Relaxed structures from a DFT study of an In vacancy near the interface of pseudomorphic In0.5Ga0.5As on InP(001)

They can include metastable forms and reference structures, such as a clean host or a free molecule. Learned potentials proposed many of the starting structures, and made any amorphous part.

A periodic cell (As56Ga24In71P40, charge -1, net moment 2 μB), relaxed in r2SCAN:
191
Lattice="11.8138 0 0 0 11.8138 0 0 0 35.5036" pbc="T T T"
As 4.389 1.561 0.778
As 10.303 1.564 0.785
As 1.551 4.331 0.781
As 7.458 4.337 0.784
As 4.397 7.47 0.783
As 10.301 7.47 0.779
As 1.553 10.248 0.789
As 7.458 10.238 0.781
In 0.024 0.004 2.248
In 0.023 5.903 2.232
In 5.934 5.907 2.243
In 5.923 11.806 2.23
Ga 2.974 2.943 2.265
Ga 8.886 2.953 2.266
Ga 2.982 8.857 2.266
Ga 8.886 8.855 2.265
As 1.628 1.465 3.731
As 7.531 1.452 3.699
As 4.329 4.432 3.707
As 10.242 4.441 3.716
As 1.63 7.363 3.704
As 7.545 7.364 3.721
As 4.338 10.339 3.72
As 10.24 10.339 3.714
In 5.936 2.941 5.17
In 0.036 2.972 5.206
Ga 2.982 5.898 5.188
Ga 8.906 5.907 5.212
In 0.035 8.849 5.185
In 5.958 8.863 5.197
Ga 2.973 11.789 5.205
Ga 8.881 11.807 5.189
As 4.352 1.456 6.642
As 10.244 1.467 6.634
As 7.532 4.417 6.642
As 4.358 7.359 6.631
As 1.607 4.478 6.68
As 10.274 7.373 6.677
As 1.614 10.322 6.663
As 7.566 10.328 6.675
Ga 2.976 2.945 8.081
Ga 8.897 2.946 8.112
In 5.952 5.896 8.128
Ga 2.977 8.796 8.109
In 5.948 11.799 8.136
In 11.775 11.769 8.138
In 0.057 5.972 8.239
Ga 8.976 8.885 8.181
As 1.603 1.458 9.517
As 4.349 4.384 9.55
As 4.332 10.288 9.54
As 7.562 1.46 9.595
As 10.254 4.397 9.606
As 7.567 7.376 9.567
As 1.597 7.516 9.708
As 10.417 10.217 9.74
In 0.051 2.898 11.048
Ga 2.982 5.9 10.955
In 5.925 8.819 11.012
Ga 2.771 11.612 10.989
Ga 8.929 11.723 10.992
In 5.9 2.891 11.059
Ga 8.968 5.966 11.066
In 0.703 9.433 11.583
As 10.429 7.561 12.349
As 4.213 1.36 12.409
As 7.546 4.415 12.457
As 1.587 4.462 12.466
As 4.347 7.309 12.458
As 7.484 10.345 12.472
As 10.253 1.397 12.571
Ga 2.768 8.81 13.689
Ga 2.89 2.881 13.837
Ga 8.916 8.835 13.809
As 11.753 11.645 13.788
In 11.75 5.938 13.913
In 5.832 11.784 13.933
Ga 8.835 2.94 13.96
In 5.921 5.845 13.951
As 1.418 1.403 15.283
As 4.169 10.246 15.273
As 10.218 10.411 15.327
As 7.434 1.492 15.383
As 4.244 4.347 15.365
As 10.183 4.419 15.392
As 1.584 7.373 15.371
As 7.513 7.434 15.351
Ga 2.87 11.762 16.728
Ga 8.819 0.044 16.812
Ga 2.918 5.875 16.803
Ga 8.825 5.926 16.806
In 0.009 8.879 16.815
In 5.833 8.866 16.793
In 5.852 2.949 16.888
In 11.764 2.937 16.858
As 4.282 1.347 18.253
As 10.232 1.388 18.32
As 1.507 4.495 18.294
As 7.413 4.534 18.295
As 4.34 7.276 18.274
As 10.251 7.325 18.265
As 1.508 10.43 18.303
As 7.404 10.422 18.251
In 2.934 8.849 19.842
In 8.819 8.868 19.836
In 2.921 2.93 19.853
In 8.82 2.969 19.866
In 5.874 5.913 19.899
In 11.784 5.919 19.87
In 5.863 11.811 19.86
In 11.78 11.809 19.906
P 7.332 1.493 21.347
P 1.438 1.491 21.372
P 4.406 4.401 21.353
P 10.319 4.426 21.355
P 1.443 7.402 21.352
P 7.351 7.409 21.359
P 4.414 10.313 21.351
P 10.305 10.311 21.36
In 8.827 0.006 22.814
In 2.928 5.906 22.815
In 8.837 5.916 22.822
In 2.933 11.808 22.821
In 5.879 2.954 22.858
In 11.787 2.964 22.858
In 5.884 8.866 22.858
In 11.789 8.86 22.854
P 4.403 1.468 24.324
P 10.305 1.473 24.317
P 1.462 4.44 24.324
P 7.368 4.438 24.32
P 4.404 7.375 24.319
P 10.312 7.379 24.326
P 1.461 10.341 24.322
P 7.368 10.347 24.325
In 5.89 0.005 25.807
In 11.796 0.007 25.798
In 2.936 2.956 25.804
In 8.842 2.959 25.804
In 5.89 5.911 25.802
In 11.798 5.911 25.806
In 2.938 8.861 25.803
In 8.845 8.867 25.805
P 1.461 1.477 27.285
P 7.37 1.478 27.286
P 4.42 4.431 27.284
P 10.326 4.431 27.286
P 1.464 7.384 27.287
P 7.37 7.385 27.285
P 4.419 10.337 27.285
P 10.328 10.341 27.284
In 2.945 0.004 28.769
In 8.853 0.005 28.77
In 5.899 2.958 28.769
In 11.806 2.958 28.77
In 2.947 5.91 28.77
In 8.853 5.912 28.77
In 5.9 8.864 28.769
In 11.807 8.866 28.768
P 4.422 1.485 30.247
P 10.329 1.485 30.248
P 1.48 4.424 30.249
P 7.387 4.423 30.248
P 4.423 7.391 30.248
P 10.33 7.393 30.248
P 1.48 10.329 30.248
P 7.388 10.33 30.248
In 0.001 0.003 31.714
In 5.91 0.004 31.715
In 0.003 5.912 31.717
In 5.909 5.91 31.715
In 2.956 2.957 31.755
In 8.862 2.956 31.755
In 2.956 8.862 31.755
In 8.864 8.864 31.755
P 1.477 1.453 33.211
P 7.385 1.453 33.216
P 4.444 4.452 33.214
P 10.351 4.452 33.212
P 1.48 7.361 33.217
P 7.386 7.36 33.211
P 4.444 10.358 33.212
P 10.352 10.36 33.215
In 2.962 0 34.726
In 8.872 0.001 34.733
In 0.012 2.954 34.678
In 5.919 2.956 34.682
In 2.967 5.907 34.733
In 8.871 5.908 34.728
In 0.015 8.867 34.684
In 5.92 8.861 34.677

A periodic cell (As56Ga24In71P40, charge -2, net moment 1 μB), relaxed in r2SCAN:
191
Lattice="11.8138 0 0 0 11.8138 0 0 0 35.5036" pbc="T T T"
As 4.384 1.571 0.778
As 10.299 1.575 0.783
As 1.545 4.343 0.78
As 7.454 4.35 0.783
As 4.394 7.482 0.782
As 10.296 7.478 0.776
As 7.453 10.248 0.781
As 1.55 10.265 0.786
In 5.917 0.004 2.237
In 0.018 5.916 2.24
In 0.021 0.02 2.256
Ga 2.968 2.958 2.27
Ga 8.882 2.968 2.269
In 5.931 5.922 2.251
Ga 2.978 8.877 2.268
Ga 8.884 8.868 2.269
As 1.618 1.489 3.736
As 7.527 1.469 3.696
As 4.32 4.452 3.707
As 10.235 4.457 3.719
As 1.619 7.392 3.697
As 7.542 7.382 3.723
As 4.332 10.355 3.724
As 10.238 10.352 3.711
Ga 8.879 0.01 5.19
In 0.028 2.996 5.226
In 5.929 2.958 5.173
Ga 2.973 5.934 5.184
Ga 8.902 5.928 5.225
In 0.03 8.87 5.202
In 5.957 8.882 5.212
Ga 2.962 11.809 5.215
As 4.34 1.481 6.636
As 10.238 1.477 6.637
As 7.523 4.436 6.64
As 4.351 7.379 6.633
As 1.591 4.538 6.673
As 10.264 7.398 6.69
As 1.607 10.344 6.673
As 7.57 10.348 6.674
Ga 2.956 2.995 8.057
Ga 8.889 2.963 8.114
In 5.944 5.914 8.136
Ga 2.985 8.824 8.13
In 5.934 11.808 8.128
Ga 8.977 8.918 8.213
In 11.761 11.782 8.167
In 0.056 6.023 8.278
As 1.608 1.516 9.47
As 4.338 4.403 9.548
As 4.319 10.338 9.545
As 7.542 1.476 9.579
As 10.24 4.421 9.606
As 7.553 7.392 9.576
As 1.593 7.582 9.752
As 10.442 10.205 9.781
In 0.048 2.909 11.029
Ga 2.975 5.924 10.962
In 5.888 8.834 11.008
Ga 2.655 11.624 10.979
Ga 8.908 11.718 10.959
In 5.869 2.883 11.06
Ga 8.953 5.974 11.089
In 0.905 9.567 11.745
As 10.441 7.575 12.303
As 4.182 1.349 12.388
As 10.229 1.388 12.529
As 7.534 4.396 12.452
As 1.584 4.461 12.467
As 4.343 7.307 12.481
As 7.474 10.34 12.461
Ga 2.667 8.724 13.702
As 11.711 11.61 13.718
Ga 2.894 2.876 13.839
Ga 8.908 8.8 13.775
Ga 8.828 2.915 13.944
In 5.923 5.832 13.942
In 11.721 5.939 13.887
In 5.796 11.761 13.909
As 4.132 10.206 15.245
As 1.444 1.387 15.273
As 7.514 7.415 15.345
As 10.211 10.373 15.29
As 7.425 1.456 15.365
As 4.255 4.335 15.367
As 10.183 4.393 15.381
As 1.573 7.292 15.417
Ga 2.884 11.754 16.708
Ga 8.825 0.012 16.784
In 11.783 2.91 16.83
Ga 2.918 5.825 16.828
Ga 8.829 5.905 16.791
In 5.816 8.85 16.76
In 0.012 8.863 16.794
In 5.861 2.923 16.873
As 7.402 10.393 18.232
As 4.298 1.324 18.255
As 10.236 1.367 18.298
As 1.506 4.452 18.313
As 7.419 4.513 18.289
As 4.345 7.256 18.274
As 10.256 7.306 18.256
As 1.514 10.416 18.288
In 8.833 2.948 19.847
In 2.938 8.835 19.827
In 8.819 8.846 19.817
In 5.882 11.791 19.849
In 2.93 2.896 19.854
In 5.882 5.895 19.889
In 11.79 5.904 19.861
In 11.782 11.79 19.885
P 7.346 1.475 21.344
P 1.451 7.387 21.349
P 4.423 10.295 21.346
P 10.307 10.291 21.349
P 1.441 1.461 21.372
P 4.414 4.381 21.352
P 10.326 4.407 21.351
P 7.359 7.39 21.357
In 5.89 2.936 22.848
In 11.795 2.946 22.847
In 2.937 5.889 22.805
In 8.845 5.897 22.814
In 5.891 8.849 22.849
In 11.794 8.845 22.842
In 2.942 11.786 22.814
In 8.838 11.802 22.805
P 4.41 1.452 24.32
P 10.314 1.458 24.315
P 1.468 4.425 24.32
P 7.375 4.423 24.318
P 4.41 7.36 24.316
P 10.318 7.364 24.322
P 1.466 10.324 24.321
P 7.374 10.332 24.32
In 2.944 2.943 25.796
In 8.851 2.945 25.798
In 5.898 5.898 25.796
In 11.805 5.898 25.799
In 2.944 8.847 25.797
In 8.852 8.854 25.798
In 5.898 11.805 25.8
In 11.805 11.807 25.793
P 1.468 1.468 27.282
P 7.375 1.468 27.283
P 4.425 4.421 27.281
P 10.332 4.422 27.283
P 1.469 7.373 27.285
P 7.376 7.375 27.282
P 4.424 10.327 27.282
P 10.333 10.331 27.281
In 5.905 2.95 28.765
In 11.812 2.95 28.767
In 2.952 5.901 28.767
In 8.859 5.904 28.767
In 5.906 8.856 28.766
In 11.812 8.857 28.765
In 2.952 11.809 28.766
In 8.859 11.81 28.766
P 4.426 1.481 30.245
P 10.331 1.481 30.245
P 1.483 4.42 30.247
P 7.389 4.418 30.245
P 4.425 7.387 30.245
P 10.333 7.389 30.246
P 1.482 10.325 30.246
P 7.391 10.326 30.246
In 0.004 0.001 31.714
In 5.914 0.002 31.715
In 0.007 5.911 31.717
In 5.912 5.907 31.714
In 2.96 2.956 31.753
In 8.865 2.954 31.755
In 2.959 8.86 31.754
In 8.868 8.863 31.755
P 1.477 1.457 33.207
P 7.385 1.456 33.214
P 4.444 4.454 33.212
P 10.351 4.454 33.209
P 1.48 7.364 33.216
P 7.385 7.362 33.208
P 4.445 10.36 33.209
P 10.352 10.362 33.214
In 2.964 0.007 34.725
In 8.873 0.006 34.737
In 0.012 2.958 34.68
In 5.919 2.961 34.686
In 2.968 5.912 34.736
In 8.872 5.913 34.729
In 0.017 8.872 34.689
In 5.921 8.865 34.679

A periodic cell (As56Ga24In71P40, charge -2, net moment 1 μB), relaxed in r2SCAN:
191
Lattice="11.8138 0 0 0 11.8138 0 0 0 35.5036" pbc="T T T"
As 4.363 1.582 0.779
As 10.272 1.579 0.781
As 1.522 4.353 0.776
As 7.429 4.351 0.778
As 4.365 7.487 0.78
As 10.271 7.486 0.777
As 1.523 10.257 0.779
As 7.429 10.257 0.778
In 5.894 0.012 2.229
In 11.803 0.011 2.235
In 5.895 5.919 2.233
In 11.802 5.919 2.231
Ga 2.94 2.971 2.26
Ga 8.848 2.966 2.262
Ga 2.942 8.875 2.263
Ga 8.848 8.873 2.26
As 1.582 1.49 3.709
As 7.49 1.48 3.709
As 4.287 4.464 3.712
As 10.194 4.462 3.71
As 1.585 7.386 3.709
As 7.492 7.388 3.711
As 4.287 10.372 3.711
As 10.194 10.365 3.711
Ga 2.934 0.032 5.194
Ga 8.84 0.018 5.199
In 5.885 2.97 5.181
In 11.79 2.975 5.189
Ga 2.932 5.928 5.203
Ga 8.842 5.925 5.199
In 5.889 8.882 5.182
In 11.794 8.873 5.182
As 7.471 4.455 6.649
As 1.554 10.385 6.635
As 4.295 1.498 6.659
As 10.19 1.499 6.656
As 1.563 4.46 6.659
As 4.29 7.412 6.652
As 10.205 7.393 6.657
As 7.471 10.368 6.656
Ga 2.924 2.978 8.133
Ga 8.82 2.975 8.135
In 5.875 5.925 8.14
Ga 2.92 8.918 8.103
Ga 8.837 8.882 8.117
In 5.884 0.028 8.165
In 11.78 0.032 8.153
In 11.786 5.923 8.174
As 1.567 1.505 9.604
As 7.453 1.535 9.631
As 4.279 4.449 9.593
As 10.193 4.41 9.613
As 7.473 7.42 9.576
As 1.558 7.478 9.568
As 10.188 10.348 9.596
As 4.264 10.368 9.6
Ga 8.826 5.93 11.045
Ga 2.912 5.983 11.012
Ga 2.909 0.032 11.116
Ga 8.807 0.002 11.059
In 11.808 2.961 11.136
In 5.864 8.884 11.063
In 11.807 8.929 11.125
In 5.808 2.968 11.157
As 7.471 4.475 12.512
As 1.539 4.58 12.469
As 4.284 7.404 12.513
As 10.186 7.401 12.501
As 7.403 10.41 12.526
As 4.158 1.544 12.626
As 10.146 1.466 12.586
As 1.512 10.451 12.626
Ga 8.82 8.906 13.903
Ga 8.859 3.072 14.034
In 5.901 5.957 14.009
Ga 2.918 8.906 13.969
In 5.807 0.066 14.059
As 11.62 0.228 14.14
Ga 2.655 3.056 14.085
In 11.707 5.896 14.054
As 10.201 10.417 15.347
As 7.494 1.536 15.433
As 4.296 4.434 15.402
As 1.599 7.395 15.414
As 7.531 7.457 15.434
As 4.186 10.396 15.499
As 10.389 4.218 15.558
In 1.03 2.038 16.073
Ga 8.939 5.834 16.773
Ga 8.932 0.12 16.897
In 5.869 2.967 16.918
Ga 2.932 5.854 16.89
In 0.043 8.919 16.86
In 5.879 8.917 16.906
Ga 2.742 0.104 16.975
As 10.565 1.537 18.065
As 1.45 4.273 18.061
As 7.49 4.513 18.302
As 4.392 7.266 18.319
As 10.307 7.287 18.254
As 7.506 10.446 18.302
As 4.393 1.349 18.369
As 1.546 10.355 18.444
In 9.005 2.89 19.728
In 0.068 5.776 19.737
In 2.939 2.993 19.805
In 8.898 8.834 19.843
In 11.748 0.035 19.855
In 5.949 5.882 19.903
In 2.988 8.779 19.923
In 5.969 11.803 19.929
P 1.486 1.484 21.337
P 7.477 1.503 21.332
P 10.384 4.391 21.316
P 1.468 7.286 21.338
P 4.459 4.388 21.358
P 7.409 7.393 21.368
P 4.473 10.296 21.38
P 10.361 10.3 21.365
In 0.029 2.938 22.822
In 5.958 2.929 22.814
In 2.978 5.864 22.822
In 8.904 5.876 22.784
In 0.03 8.81 22.808
In 2.964 11.81 22.791
In 8.89 11.796 22.818
In 5.938 8.844 22.866
P 4.458 1.456 24.302
P 10.362 1.461 24.321
P 1.499 4.407 24.333
P 7.419 4.422 24.308
P 4.444 7.355 24.325
P 10.356 7.355 24.314
P 1.501 10.312 24.296
P 7.415 10.333 24.335
In 2.983 2.928 25.786
In 8.883 2.938 25.786
In 0.021 5.89 25.79
In 5.933 5.886 25.785
In 2.971 8.847 25.785
In 8.888 8.84 25.789
In 0.026 11.789 25.775
In 5.921 11.803 25.791
P 1.495 1.456 27.277
P 7.397 1.469 27.282
P 4.45 4.417 27.28
P 10.353 4.42 27.284
P 1.49 7.374 27.282
P 7.399 7.371 27.281
P 4.444 10.327 27.282
P 10.358 10.327 27.28
In 0.017 2.938 28.749
In 5.921 2.944 28.758
In 2.969 5.896 28.753
In 8.874 5.896 28.759
In 5.921 8.85 28.752
In 0.015 8.851 28.757
In 2.967 11.802 28.76
In 8.875 11.804 28.753
P 4.433 1.48 30.246
P 10.341 1.48 30.242
P 1.491 4.416 30.241
P 7.397 4.419 30.247
P 4.433 7.387 30.243
P 10.34 7.388 30.246
P 1.489 10.324 30.248
P 7.397 10.325 30.242
In 8.868 2.949 31.743
In 2.959 2.951 31.744
In 0.007 5.902 31.702
In 5.912 5.904 31.705
In 2.96 8.857 31.744
In 8.866 8.858 31.744
In 0.005 11.811 31.705
In 5.914 11.81 31.704
P 1.47 1.457 33.21
P 7.378 1.457 33.21
P 4.436 4.457 33.21
P 10.344 4.455 33.209
P 1.47 7.363 33.209
P 7.377 7.364 33.21
P 4.437 10.363 33.21
P 10.343 10.363 33.211
In 2.952 0.005 34.722
In 8.859 0.005 34.723
In 5.905 2.957 34.672
In 11.811 2.956 34.672
In 2.952 5.913 34.722
In 8.859 5.91 34.721
In 5.905 8.864 34.672
In 11.812 8.864 34.672

A periodic cell (As56Ga24In71P40, charge +1), relaxed in r2SCAN:
191
Lattice="11.8138 0 0 0 11.8138 0 0 0 35.5036" pbc="T T T"
As 4.348 1.577 0.782
As 10.26 1.57 0.781
As 1.51 4.341 0.778
As 7.416 4.341 0.781
As 4.351 7.48 0.781
As 10.257 7.482 0.781
As 7.418 10.246 0.779
As 1.505 10.25 0.782
In 5.876 5.905 2.222
In 11.783 5.905 2.215
In 5.876 11.811 2.213
In 11.781 11.812 2.23
Ga 2.92 2.958 2.258
Ga 8.831 2.95 2.251
Ga 2.922 8.863 2.251
Ga 8.828 8.859 2.257
As 1.561 1.469 3.717
As 7.471 1.459 3.704
As 10.175 4.449 3.704
As 4.267 4.454 3.716
As 1.565 7.369 3.704
As 7.471 7.368 3.715
As 4.267 10.36 3.704
As 10.168 10.354 3.72
Ga 2.916 0.006 5.183
In 5.865 2.947 5.155
In 11.762 2.959 5.168
Ga 2.906 5.915 5.189
Ga 8.818 5.897 5.184
In 5.854 8.859 5.157
In 11.769 8.85 5.159
Ga 8.804 11.812 5.193
As 7.446 4.423 6.647
As 10.18 7.367 6.648
As 1.539 10.343 6.633
As 4.278 1.48 6.654
As 10.157 1.485 6.652
As 1.54 4.439 6.654
As 4.261 7.398 6.658
As 7.419 10.343 6.658
In 11.765 0.011 8.097
Ga 8.78 2.939 8.123
Ga 2.909 2.962 8.097
In 5.846 5.895 8.107
In 11.761 5.899 8.146
Ga 8.791 8.842 8.072
Ga 2.888 8.883 8.108
In 5.838 0.003 8.162
As 10.149 10.328 9.525
As 1.544 1.491 9.567
As 4.256 4.425 9.592
As 10.167 4.379 9.6
As 1.542 7.417 9.598
As 7.436 7.382 9.565
As 4.196 10.363 9.639
As 7.414 1.497 9.653
Ga 2.903 5.918 11.036
Ga 8.782 5.872 11
In 5.829 8.857 11.02
In 11.707 8.875 11.023
Ga 8.796 11.756 11.007
Ga 2.849 0.069 11.114
In 5.753 2.933 11.148
In 11.799 2.938 11.078
As 10.139 7.362 12.446
As 10.247 1.33 12.531
As 7.463 4.402 12.502
As 1.533 4.474 12.516
As 4.243 7.405 12.512
As 7.395 10.363 12.486
As 1.376 10.425 12.588
As 4.089 1.529 12.694
Ga 8.798 8.859 13.849
Ga 8.887 2.949 13.947
In 11.732 5.941 13.947
In 5.86 0.076 13.981
In 5.881 5.923 13.968
Ga 2.841 8.867 13.976
As 11.767 0.08 14.085
Ga 2.634 3.021 14.225
As 10.24 10.331 15.262
As 7.531 1.502 15.407
As 10.3 4.328 15.418
As 4.301 4.426 15.432
As 1.592 7.353 15.427
As 7.553 7.386 15.393
As 4.326 10.28 15.395
In 0.547 2.806 16.31
Ga 8.988 0.069 16.815
Ga 8.926 5.859 16.828
In 0.021 8.867 16.834
In 5.942 2.977 16.872
Ga 3.011 5.91 16.909
In 5.994 8.847 16.913
Ga 3.256 11.485 17.181
As 10.57 1.493 18.06
As 1.551 4.447 18.224
As 7.496 4.517 18.312
As 4.432 7.308 18.341
As 10.302 7.302 18.281
As 7.551 10.467 18.27
As 4.426 1.407 18.35
As 1.523 10.371 18.382
In 9.037 2.933 19.738
In 0.045 5.871 19.848
In 11.81 0.076 19.894
In 2.948 2.982 19.89
In 5.965 5.898 19.937
In 3.014 8.819 19.942
In 8.902 8.866 19.873
In 6.017 11.811 19.934
P 7.511 1.528 21.304
P 10.399 4.404 21.336
P 10.393 10.332 21.344
P 1.506 1.495 21.379
P 4.483 4.399 21.366
P 1.495 7.355 21.36
P 7.426 7.412 21.371
P 4.501 10.331 21.366
In 3.002 0.003 22.84
In 8.91 0.001 22.83
In 5.991 2.944 22.836
In 2.996 5.888 22.847
In 8.911 5.896 22.82
In 0.037 2.959 22.875
In 0.042 8.857 22.852
In 5.952 8.86 22.884
P 4.488 1.478 24.305
P 10.369 1.473 24.327
P 1.516 4.433 24.335
P 7.434 4.437 24.315
P 4.458 7.376 24.324
P 10.37 7.378 24.311
P 1.521 10.339 24.313
P 7.431 10.353 24.323
In 5.94 0 25.812
In 2.999 2.946 25.804
In 8.891 2.951 25.814
In 0.029 5.91 25.812
In 5.941 5.9 25.806
In 2.982 8.857 25.813
In 8.894 8.856 25.806
In 0.034 11.808 25.806
P 1.508 1.475 27.276
P 7.406 1.48 27.288
P 4.459 4.432 27.284
P 10.362 4.434 27.284
P 1.498 7.386 27.287
P 7.407 7.385 27.279
P 4.456 10.34 27.282
P 10.364 10.338 27.282
In 0.022 2.95 28.763
In 5.924 2.951 28.773
In 2.971 5.904 28.77
In 8.876 5.905 28.771
In 0.016 8.859 28.772
In 5.924 8.857 28.767
In 2.971 11.81 28.772
In 8.879 11.81 28.77
P 4.434 1.486 30.249
P 10.344 1.488 30.243
P 1.492 4.424 30.245
P 7.399 4.426 30.248
P 4.434 7.394 30.246
P 10.34 7.394 30.248
P 1.492 10.332 30.248
P 7.398 10.331 30.246
In 8.864 2.951 31.75
In 0.002 5.903 31.71
In 5.908 5.905 31.71
In 0.002 11.812 31.709
In 5.909 11.81 31.712
In 2.955 2.951 31.751
In 2.956 8.858 31.751
In 8.861 8.858 31.751
P 1.464 1.456 33.212
P 7.372 1.456 33.212
P 4.43 4.457 33.212
P 10.338 4.455 33.213
P 1.464 7.364 33.212
P 7.371 7.363 33.212
P 4.43 10.363 33.215
P 10.337 10.363 33.21
In 2.938 -0.001 34.724
In 11.8 2.949 34.67
In 5.892 2.951 34.669
In 2.941 5.906 34.721
In 8.846 5.905 34.722
In 5.893 8.857 34.669
In 11.799 8.859 34.669
In 8.848 11.811 34.721

A periodic cell (As56Ga24In71P40, charge +3), relaxed in HSE06:
191
Lattice="11.8138 0 0 0 11.8138 0 0 0 35.5036" pbc="T T T"
As 4.362 1.567 0.749
As 1.52 4.339 0.747
As 10.269 7.471 0.749
As 7.426 10.244 0.748
As 10.272 1.56 0.751
As 7.425 4.339 0.751
As 4.364 7.471 0.751
As 1.514 10.248 0.752
Ga 8.847 2.948 2.211
Ga 2.94 2.955 2.214
In 5.892 5.903 2.18
In 11.799 5.903 2.172
Ga 2.937 8.86 2.21
Ga 8.843 8.855 2.214
In 5.891 11.81 2.171
In 11.796 11.808 2.188
As 1.581 1.464 3.674
As 7.485 1.454 3.668
As 4.292 4.45 3.68
As 10.2 4.446 3.666
As 1.579 7.364 3.667
As 7.486 7.363 3.677
As 10.191 10.348 3.682
As 4.291 10.357 3.667
Ga 2.94 0.006 5.131
In 5.893 2.948 5.104
In 11.796 2.959 5.106
Ga 2.933 5.915 5.137
Ga 8.844 5.898 5.133
In 11.788 8.844 5.106
In 5.881 8.861 5.101
Ga 8.825 11.807 5.14
As 4.311 1.481 6.612
As 10.201 1.481 6.593
As 1.56 4.441 6.611
As 7.476 4.42 6.605
As 4.297 7.398 6.611
As 10.207 7.367 6.613
As 1.56 10.337 6.584
As 7.444 10.333 6.62
Ga 8.841 2.944 8.044
Ga 2.945 2.973 8.03
In 5.891 5.91 8.042
Ga 8.818 8.838 8.029
Ga 2.922 8.885 8.036
In 11.782 11.807 8.029
In 11.789 5.899 8.09
In 5.865 11.811 8.097
As 1.564 1.487 9.497
As 4.299 4.443 9.536
As 1.557 7.441 9.541
As 7.469 7.377 9.543
As 10.187 10.319 9.496
As 7.499 1.469 9.561
As 10.203 4.385 9.567
As 4.236 10.348 9.588
Ga 2.953 5.979 10.933
Ga 2.841 0.037 10.999
In 11.809 2.894 10.998
In 5.9 2.962 10.973
Ga 8.826 5.877 10.972
In 5.863 8.855 10.979
In 11.731 8.87 10.994
Ga 8.836 11.743 10.971
As 1.539 4.509 12.401
As 10.287 1.317 12.52
As 4.296 1.443 12.483
As 7.494 4.406 12.482
As 10.201 7.338 12.453
As 4.269 7.42 12.49
As 7.441 10.34 12.462
As 1.382 10.446 12.564
Ga 3.257 3.317 13.585
Ga 8.855 8.862 13.834
Ga 8.881 2.9 13.907
In 5.935 5.961 13.937
Ga 2.866 8.902 13.935
In 5.931 0.028 13.983
In 0.007 5.951 13.964
As 0.001 0.105 14.072
As 10.285 10.365 15.259
As 7.527 1.505 15.415
As 4.346 4.435 15.435
As 10.203 4.424 15.361
As 1.59 7.42 15.422
As 7.537 7.443 15.396
As 4.324 10.303 15.394
Ga 2.964 5.949 16.846
Ga 8.892 11.808 16.801
In 5.957 2.953 16.911
Ga 8.849 5.93 16.856
In 5.939 8.834 16.931
In -0.001 8.884 16.875
In 11.534 3.196 17.191
Ga 3.269 11.459 17.23
As 1.611 4.508 18.341
As 7.464 4.527 18.348
As 10.288 7.311 18.314
As 7.496 10.425 18.309
As 10.278 1.307 18.374
As 4.409 1.419 18.376
As 4.386 7.28 18.352
As 1.501 10.377 18.417
In 8.856 2.948 19.948
In 8.874 8.851 19.928
In 2.958 2.933 19.995
In 0.013 5.921 19.955
In 5.924 5.899 19.981
In 2.981 8.804 19.98
In 5.974 11.794 19.98
In 0.025 0.004 20.056
P 7.398 1.488 21.424
P 4.457 4.405 21.417
P 10.363 4.411 21.386
P 1.477 7.373 21.427
P 7.391 7.401 21.402
P 4.465 10.312 21.393
P 10.348 10.298 21.42
P 1.486 1.495 21.458
In 5.919 2.946 22.939
In 11.81 2.967 22.945
In 2.968 5.887 22.912
In 8.873 5.901 22.884
In 0.007 8.845 22.939
In 5.923 8.852 22.927
In 2.987 11.791 22.909
In 8.877 11.8 22.911
P 4.441 1.462 24.369
P 10.341 1.468 24.366
P 1.489 4.43 24.375
P 7.404 4.433 24.357
P 4.438 7.373 24.359
P 10.338 7.364 24.363
P 1.495 10.33 24.36
P 7.396 10.335 24.365
In 2.961 2.942 25.861
In 8.865 2.948 25.859
In 0.005 5.902 25.863
In 5.918 5.9 25.852
In 2.963 8.849 25.858
In 8.867 8.85 25.856
In 0.012 11.806 25.853
In 5.918 11.804 25.862
P 1.481 1.468 27.311
P 7.388 1.472 27.311
P 4.439 4.426 27.306
P 10.342 4.424 27.311
P 1.481 7.379 27.311
P 7.387 7.376 27.309
P 4.436 10.33 27.31
P 10.345 10.332 27.304
In 0.002 2.946 28.794
In 5.909 2.947 28.794
In 2.957 5.899 28.794
In 8.862 5.9 28.796
In 0.002 8.855 28.793
In 5.91 8.852 28.794
In 2.957 11.805 28.797
In 8.865 11.806 28.793
P 4.425 1.479 30.254
P 10.332 1.479 30.254
P 1.482 4.418 30.253
P 7.388 4.418 30.255
P 4.425 7.386 30.254
P 10.332 7.387 30.254
P 1.481 10.325 30.255
P 7.389 10.325 30.253
In 2.951 2.948 31.749
In 8.858 2.947 31.749
In 5.904 5.901 31.711
In 11.811 5.901 31.712
In 2.95 8.854 31.749
In 8.857 8.854 31.748
In 5.905 11.808 31.712
In 11.811 11.808 31.712
P 1.465 1.452 33.2
P 7.372 1.452 33.201
P 4.43 4.449 33.2
P 10.337 4.447 33.201
P 1.465 7.359 33.201
P 7.372 7.358 33.2
P 4.429 10.355 33.201
P 10.337 10.355 33.199
In 5.899 2.949 34.645
In 11.806 2.946 34.646
In 5.898 8.854 34.645
In 11.804 8.856 34.646
In 2.946 5.903 34.693
In 8.851 5.901 34.694
In 2.943 11.81 34.695
In 8.853 11.808 34.694
